First-principles data

Crystal & Symmetry & Functional & Result & experimental value \\
\hline
Ni$_9$Ti$_2$Zr & R$\bar{3}$m & r2SCAN meta-GGA & mean linear thermal expansivity at 100 K 5.5 ×10⁻⁶ K⁻¹; mean linear thermal expansivity at 200 K 9.0 ×10⁻⁶ K⁻¹; mean linear thermal expansivity at 300 K 10.0 ×10⁻⁶ K⁻¹; mean linear thermal expansivity at 400 K 10.4 ×10⁻⁶ K⁻¹; mean linear thermal expansivity at 500 K 10.6 ×10⁻⁶ K⁻¹; mean linear thermal expansivity at 700 K 10.8 ×10⁻⁶ K⁻¹ & - \\
Nb$_7$TaLi$_8$O$_{24}$ & R3 & r2SCAN meta-GGA & mean linear thermal expansivity at 200 K 9.4 ×10⁻⁶ K⁻¹; mean linear thermal expansivity at 300 K 11.9 ×10⁻⁶ K⁻¹; mean linear thermal expansivity at 400 K 13.1 ×10⁻⁶ K⁻¹; mean linear thermal expansivity at 500 K 13.7 ×10⁻⁶ K⁻¹; mean linear thermal expansivity at 700 K 14.3 ×10⁻⁶ K⁻¹; mean linear thermal expansivity at 1000 K 14.6 ×10⁻⁶ K⁻¹ & - \\
gallium monoxide & P4$_1$2$_1$2 & r2SCAN meta-GGA & mean linear thermal expansivity at 100 K -2.3 ×10⁻⁶ K⁻¹; mean linear thermal expansivity at 200 K -1.1 ×10⁻⁶ K⁻¹; mean linear thermal expansivity at 300 K 0.0 ×10⁻⁶ K⁻¹; mean linear thermal expansivity at 400 K 0.7 ×10⁻⁶ K⁻¹; mean linear thermal expansivity at 500 K 1.2 ×10⁻⁶ K⁻¹; mean linear thermal expansivity at 700 K 1.6 ×10⁻⁶ K⁻¹ & - \\
zinc-blende GaP & F-43m & r2SCAN meta-GGA & mean linear thermal expansivity at 100 K 1.4 ×10⁻⁶ K⁻¹; mean linear thermal expansivity at 200 K 4.1 ×10⁻⁶ K⁻¹; mean linear thermal expansivity at 300 K 5.2 ×10⁻⁶ K⁻¹; mean linear thermal expansivity at 400 K 5.7 ×10⁻⁶ K⁻¹; mean linear thermal expansivity at 500 K 6.0 ×10⁻⁶ K⁻¹; mean linear thermal expansivity at 700 K 6.2 ×10⁻⁶ K⁻¹ & linear thermal expansion coefficient 5.3 10⁻⁶/K (zincblende, 300 K) \\
aluminum trifluoride & Cmcm & r2SCAN meta-GGA & mean linear thermal expansivity at 1000 K 14.6 ×10⁻⁶ K⁻¹ & - \\
L12 Rh$_3$Sc & - & r2SCAN meta-GGA & mean linear thermal expansivity at 1000 K 10.6 ×10⁻⁶ K⁻¹; mean linear thermal expansivity at 1300 K 10.7 ×10⁻⁶ K⁻¹ & - \\
Ni$_5$Y & P6/mmm & r2SCAN meta-GGA & mean linear thermal expansivity at 1000 K 11.8 ×10⁻⁶ K⁻¹; mean linear thermal expansivity at 1300 K 12.0 ×10⁻⁶ K⁻¹ & - \\
zinc-blende CdSe & F-43m & r²SCAN+rVV10 & mean linear thermal expansivity at 100 K 0.0 ×10⁻⁶ K⁻¹; mean linear thermal expansivity at 200 K 2.3 ×10⁻⁶ K⁻¹; mean linear thermal expansivity at 300 K 2.9 ×10⁻⁶ K⁻¹; mean linear thermal expansivity at 400 K 3.1 ×10⁻⁶ K⁻¹; mean linear thermal expansivity at 500 K 3.2 ×10⁻⁶ K⁻¹; mean linear thermal expansivity at 700 K 3.3 ×10⁻⁶ K⁻¹ & CdSe (P63mc): linear thermal expansion coefficient 3.8 10⁻⁶/K (300 K) \\
ZnBaAsF & P4/nmm & r2SCAN meta-GGA & mean linear thermal expansivity at 1000 K 17.0 ×10⁻⁶ K⁻¹ & - \\
HfSiO4 & I41/amd & r2SCAN meta-GGA & mean linear thermal expansivity at 1000 K 4.4 ×10⁻⁶ K⁻¹; mean linear thermal expansivity at 1300 K 4.5 ×10⁻⁶ K⁻¹ & - \\
α-Al$_4$SiC$_4$ & - & r2SCAN meta-GGA & mean linear thermal expansivity at 1300 K 7.6 ×10⁻⁶ K⁻¹ & - \\
InCu$_2$Ho$_2$ & P4/mbm & r2SCAN meta-GGA & mean linear thermal expansivity at 100 K 10.9 ×10⁻⁶ K⁻¹; mean linear thermal expansivity at 200 K 13.0 ×10⁻⁶ K⁻¹; mean linear thermal expansivity at 300 K 13.4 ×10⁻⁶ K⁻¹; mean linear thermal expansivity at 400 K 13.7 ×10⁻⁶ K⁻¹; mean linear thermal expansivity at 500 K 13.8 ×10⁻⁶ K⁻¹; mean linear thermal expansivity at 700 K 14.0 ×10⁻⁶ K⁻¹ & - \\
BaNiO₂ & Cmcm & r²SCAN+U & mean linear thermal expansivity at 100 K 10.8 ×10⁻⁶ K⁻¹; mean linear thermal expansivity at 200 K 13.8 ×10⁻⁶ K⁻¹; mean linear thermal expansivity at 300 K 15.1 ×10⁻⁶ K⁻¹; mean linear thermal expansivity at 400 K 15.7 ×10⁻⁶ K⁻¹; mean linear thermal expansivity at 500 K 16.0 ×10⁻⁶ K⁻¹; mean linear thermal expansivity at 700 K 16.3 ×10⁻⁶ K⁻¹ & - \\
Cu2CdGeTe4 & I-42m & r²SCAN+rVV10 & mean linear thermal expansivity at 1000 K 9.9 ×10⁻⁶ K⁻¹; mean linear thermal expansivity at 1300 K 10.0 ×10⁻⁶ K⁻¹ & - \\
ordered CdTe$_{0.5}$Se$_{0.5}$ & P$\bar{4}$m2 & r²SCAN+rVV10 & mean linear thermal expansivity at 1000 K 4.3 ×10⁻⁶ K⁻¹; mean linear thermal expansivity at 1300 K 4.3 ×10⁻⁶ K⁻¹ & - \\
C49 hafnium digermanide & - & r2SCAN meta-GGA & mean linear thermal expansivity at 1000 K 10.9 ×10⁻⁶ K⁻¹; mean linear thermal expansivity at 1300 K 11.0 ×10⁻⁶ K⁻¹ & - \\